Calculations on rhombohedral NaIrF6 [R-3] (uniaxial [1-100] strain of +3%) with DFT (r2SCAN) (remark: doubtful: the cells may be in different spin or electronic states, so their differences needn't come from the stated change) yield a shortest F–X distance (X in the first shell) of 1.879 Å and a d_max from F to its first coordination shell of 1.905 Å. Calculations on Cs3TeO4F [P-43m] (+3% biaxial strain in the (111) plane, other dimensions held) with DFT (r2SCAN) (remark: doubtful: two programs disagree under PBEsol) yield a shortest F–X distance (X in the first shell) of 3.099 Å. With DFT (PBEsol), we obtain for monoclinic AgVF6 [C2/m] a shortest F–X distance (X in the first shell) of 1.790 Å and a d_max from F to its first coordination shell of 1.793 Å.